Calculated properties

When a sheet of InGaSeTe is calculated with DFT (PBE), the unit-cell parameter a is 4.089 Å and the thickness d from the bottommost to the topmost atom is 5.234 Å. We ran DFT (PBEsol) on a neutral N-on-C antisite in BaNCSCl in P21/m (30-atom cell) and found that its net spin magnetisation per cell is 1 μ_B and its highest spin moment of any atom is 0.277 μ_B. When CrWB2 in Amm2 is calculated with DFT (PBE), the V/N is 9.5 Å^3/atom. When a (10-10)-oriented surface of MgYTl in P-62m, No. 189 (13.1 Å thick film) is calculated with DFT (PBE), the average nearest-neighbor distance ⟨d_NN⟩ is 3.026 Å, the height difference between the highest and lowest nuclei in the film is 11.74 Å and the shortest interatomic distance is 2.922 Å. When a (100)-oriented surface of ordered Mg0.5Cd0.5F2 in Cmmm, No. 65 (10.4 Å thick film) is calculated with DFT (PBEsol), the average nearest-neighbor distance ⟨d_NN⟩ is 2.029 Å, the height difference between the highest and lowest nuclei in the film is 9.904 Å and the shortest interatomic distance is 1.922 Å. When the neutral selenium vacancy (next to 3 Ti) in TiSnS2Se2 in P3m1, No. 156 (supercell of 24 atoms) is calculated with rev-vdW-DF2 (remark: doubtful), the net spin magnetisation per cell is 1.98 μ_B and the highest spin moment of any atom is 0.521 μ_B. When a neutral C interstitial in CsCl-type SiRu in Pm-3m (32-atom cell) is calculated with r2SCAN meta-GGA (remark: doubtful), the N(E) within ~0.4 eV of E_F is 0.261 states/eV per atom. We ran HSE06@PBE on a (010)-oriented surface of In2GaAl2As5 in Cm, No. 8 (6.2 Å thick film) and found that its EA is 4.54 eV. When a neutral sulfur antisite on the indium site in shandite-type Co3InSnS2 (28-atom cell, chemical potentials of the pure elements) is calculated with DFT (PBE) (remark: doubtful: it includes the strain energy of another functional's geometry), the formation energy is 0.92 eV. When Sn5CGe4 in Imm2, No. 44 is calculated with DFT (PBEsol), the formation enthalpy is 0.27 eV atom⁻¹. When Ba3CaTi4O12 in Im-3m is calculated with r2SCAN meta-GGA, the bulk modulus K is 184 GPa. When ordered In0.5Ga0.5Sb in C2, No. 5 is calculated with DFT (PBEsol), the formation enthalpy is -0.09 eV atom⁻¹. We ran DFT (PBEsol) on AlGaN2 in Cm (under -1% of biaxial strain in the (11-20) plane) and found that its unit-cell parameter a is 5.390 Å, its lattice constant b is 3.170 Å and its lattice constant c is 5.042 Å. When a (100)-oriented surface of ZrO2 in P42/nmc, No. 137 (9.0 Å thick film) is calculated with HSE06 hybrid DFT, the ionisation energy is 6.04 eV. We ran DFT (PBE) on a (0001)-oriented surface of Ni2In3 in P-3m1, No. 164 (16.1 Å thick film) and found that its average nearest-neighbor distance ⟨d_NN⟩ is 2.669 Å, its height difference between the highest and lowest nuclei in the film is 14.56 Å and its shortest interatomic distance is 2.645 Å. We ran DFT-LDA on a (001) film of In (about 9 Å thick) and found that its work function is 4.23 eV. We ran DFT-LDA on CuAl in R-3m, No. 166 (remark: doubtful: it includes the strain energy of another functional's geometry) and found that its formation enthalpy is -0.11 eV atom⁻¹. When CuAl (η2, C2/m) is measured, the formation enthalpy is -39.9 kJ/mol. We ran PBE+D3(BJ) on MoReS4 in Pmmn, No. 59 and found that its V/N is 17.0 Å^3/atom. When the (110) surface of zinc-blende CdS in F-43m (16.8 Å film) is calculated with rSCAN, the EA is 4.58 eV. In the lab, CdS (P63mc) shows an electron affinity of 4.5 eV (n-type). We ran r2SCAN meta-GGA on a neutral gallium antisite on the selenium site in a sheet of GaSe (supercell of 36 atoms) and found that its net spin magnetisation per cell is 1 μ_B and its highest spin moment of any atom is 0.171 μ_B. When Ta substituting for Mo (site 2 of 2) in WMo3Se8 in P-6m2 (1 in 9) is calculated with PBE+D3(BJ), the substitutional energy is -0.32 eV. When zinc-blende AlP in F-43m, No. 216 is calculated with PBE+D3(BJ), the calculated E_gap is 1.56 eV. In experiments on AlP (F-43m), the band gap is 2.45 eV (zincblende, 298 K, indirect). When Pt2Si3 in P63/mmc, No. 194 is calculated with DFT (PBEsol), the formation enthalpy is -0.59 eV atom⁻¹. We ran revPBE on a (111)-oriented surface of L12 Fe3Ge (6.2 Å thick film) (remark: doubtful) and found that its N(E) within ~0.2 eV of E_F is 0.605 states/eV per atom and its spin polarisation near the Fermi level is -38.21 %.